DFT results

orthorhombic AlBNP (space group Pmm2), uniaxial strain ∥ [001]: -1.2%
functional: PET-MAD-S 1.6 (machine-learned potential)
remark: doubtful: it relaxed to a cell whose proportions differ from the given one's by over 8%
elastic strain energy: 0.937 meV per atom
uniaxial stress σ (positive in tension): -2.314 GPa

rhombohedral cadmium mercury telluride (Cd2Hg3Te5) (space group R3m), ε_biax = -3% in the (0001) plane, all other strains zero
functional: DFT-PBEsol
elastic strain energy: 20.16 meV per atom
half-trace of the in-plane stress tensor (compression negative): -3.341 GPa

orthorhombic Al4P2AsSb (space group Amm2), (001) in-plane biaxial strain of +0.75%
functional: DFT (LDA)
elastic strain energy: 0.860 meV per atom
half-trace of the in-plane stress tensor (compression negative): 0.821 GPa

monoclinic InAl2GaAs2Sb2 (space group Pm), ε_biax = +1.5% in the (010) plane, all other strains zero
functional: DFT (r2SCAN)
elastic strain energy: 5.452 meV per atom
half-trace of the in-plane stress tensor (compression negative): 2.065 GPa

ZnO (space group F-43m), -1.6% biaxial strain in the (110) plane
functional: Tersoff (force field)
elastic strain energy: 1.965 meV per atom
half-trace of the in-plane stress tensor (compression negative): -1.139 GPa

rhombohedral Sb2Se2Te (space group R-3m), uniaxial strain ∥ [11-20]: -1%
functional: DFT (LDA)
elastic strain energy: 0.565 meV per atom
uniaxial stress σ (positive in tension): -0.659 GPa

trigonal AlB3P2As2 (space group P3m1), (0001) in-plane biaxial strain of +2%
functional: HSEsol
elastic strain energy: 10.23 meV per atom
half-trace of the in-plane stress tensor (compression negative): 5.673 GPa

ScInZnSe3 (space group Cmcm), +1% biaxial strain in the (010) plane
functional: DFT-PBEsol
elastic strain energy: 1.255 meV per atom
half-trace of the in-plane stress tensor (compression negative): 0.848 GPa

rhombohedral barium osmium bismuth oxide (Ba2OsBiO6) (space group R-3), uniaxial strain ∥ [1-100]: -1.5%
functional: hybrid DFT (HSE06)
remark: not the ground state; doubtful: the cells may differ in a second way, such as a distortion that only some of them made, so their differences needn't come from the stated change
elastic strain energy: 0.113 meV per atom
uniaxial stress σ (positive in tension): -0.550 GPa

trigonal Se, (11-20) in-plane biaxial strain of -0.8%
functional: MACE-MPA-0+D3(BJ) (machine-learned potential)
elastic strain energy: 0.418 meV per atom
half-trace of the in-plane stress tensor (compression negative): -0.293 GPa

monoclinic Pb4STe3 (space group C2/m), uniaxial strain ∥ [010]: -0.75%
functional: DFT (r2SCAN)
elastic strain energy: 0.298 meV per atom
uniaxial stress σ (positive in tension): -0.390 GPa

3R-CuInO2, +2.4% [0001]/[1-100] shear strain
functional: r²SCAN+D4+SOC
elastic strain energy: 0.439 meV per atom
tangential stress: 0.431 GPa

orthorhombic BaScLiSSe2 (space group Cmcm), (100) in-plane biaxial strain of +2%
functional: vdW-DF3-opt1
elastic strain energy: 5.821 meV per atom
half-trace of the in-plane stress tensor (compression negative): 2.097 GPa

rhombohedral MgZn3S2Se2 (space group R3m), uniaxial strain ∥ [0001]: +0.5%
functional: MACE-MPA-0 (machine-learned potential)
elastic strain energy: 0.167 meV per atom
uniaxial stress σ (positive in tension): 0.470 GPa

orthorhombic Ga2Al2N3P (space group Cmm2), ε_biax = +1.5% in the (001) plane, all other strains zero
functional: DFT-PBEsol
elastic strain energy: 5.850 meV per atom
half-trace of the in-plane stress tensor (compression negative): 4.777 GPa

monoclinic KTlCu4Nb2S8 (space group Pm), ε_biax = +2% in the (100) plane, all other strains zero
functional: MACE-MPA-0 (machine-learned potential)
elastic strain energy: 2.663 meV per atom
half-trace of the in-plane stress tensor (compression negative): 0.788 GPa

trigonal W2Se3Te (space group P3m1), (0001) in-plane biaxial strain of +3%
functional: DFT (LDA)
elastic strain energy: 24.09 meV per atom
half-trace of the in-plane stress tensor (compression negative): 5.998 GPa

Rb2PdOSe (space group Imm2), +3.6% shear strain between [010] and [001]
functional: DFT-PBEsol
elastic strain energy: 0.580 meV per atom
tangential stress: 0.222 GPa

hexagonal BN (space group P-6m2), uniaxial strain ∥ [0001]: +0.5%
functional: GFN1-xTB (tight binding)
elastic strain energy: 0.008 meV per atom
uniaxial stress σ (positive in tension): 0.051 GPa

Ba2ZnWO6 (space group Fm-3m), +3.6% biaxial strain in the (110) plane, other dimensions held
functional: BLYP
elastic strain energy: 27.91 meV per atom
half-trace of the in-plane stress tensor (compression negative): 7.811 GPa

MnP-type WP (space group Pnma), +2% [100] uniaxial strain, lateral dimensions fixed
functional: MACE-MPA-0 (machine-learned potential)
elastic strain energy: 6.780 meV per atom
uniaxial stress σ (positive in tension): 7.331 GPa

Pt4AgTiCu4 (space group Pmmm), -4.5% biaxial strain in the (100) plane
functional: EAM (force field)
remark: doubtful: it relaxed to a cell whose proportions differ from the given one's by over 8%
elastic strain energy: 41.24 meV per atom
half-trace of the in-plane stress tensor (compression negative): -10.29 GPa

trigonal Ga6Se5S (space group P3m1), uniaxial strain ∥ [1-100]: +0.8%
functional: rVV10
elastic strain energy: 0.389 meV per atom
uniaxial stress σ (positive in tension): 0.621 GPa

NiTi (space group P21/m), +2.4% shear strain between [100] and [010]
functional: MEAM (force field)
remark: doubtful: it relaxed to a cell whose proportions differ from the given one's by over 8%
elastic strain energy: 3.214 meV per atom
tangential stress: 3.046 GPa

tetragonal RbCaH2F (space group P4/mmm), uniaxial strain ∥ [100]: +1.6%
functional: PET-MAD-S 1.6+D3(BJ) (machine-learned potential)
elastic strain energy: 0.885 meV per atom
uniaxial stress σ (positive in tension): 0.978 GPa

monoclinic cadmium mercury oxide (CdHg3O4) (space group Pm), (010) in-plane biaxial strain of +2%
functional: PET-MAD-S 1.6+D3(BJ) (machine-learned potential)
elastic strain energy: 4.888 meV per atom
half-trace of the in-plane stress tensor (compression negative): 2.378 GPa

cubic AlN (space group F-43m), uniaxial strain ∥ [111]: +0.75%
functional: MEAM (force field)
elastic strain energy: 0.474 meV per atom
uniaxial stress σ (positive in tension): 1.958 GPa

Mg3Zn2O5 (space group C2/m), +1.5% biaxial strain in the (010) plane, other dimensions held
functional: r²SCAN+D3(BJ)
elastic strain energy: 5.622 meV per atom
half-trace of the in-plane stress tensor (compression negative): 6.223 GPa

TiNiCuAl (space group F-43m), +1% biaxial strain in the (001) plane
functional: MACE-MPA-0 (machine-learned potential)
elastic strain energy: 1.139 meV per atom
half-trace of the in-plane stress tensor (compression negative): 1.402 GPa

tetragonal lithium aluminum iodide (LiAlI4) (space group I-4), (100) in-plane biaxial strain of -1%
functional: DFT-PBEsol
elastic strain energy: 0.318 meV per atom
half-trace of the in-plane stress tensor (compression negative): -0.132 GPa

tetragonal barium nickel phosphide (BaNi2P2) (space group I4/mmm), (001) in-plane biaxial strain of +2.4%
functional: CHGNet 0.3.0 (machine-learned potential)
elastic strain energy: 3.664 meV per atom
half-trace of the in-plane stress tensor (compression negative): 1.603 GPa

hexagonal CaCdAsH (space group P63mc), uniaxial strain ∥ [11-20]: +1.5%
functional: DFT (r2SCAN)
elastic strain energy: 1.167 meV per atom
uniaxial stress σ (positive in tension): 1.230 GPa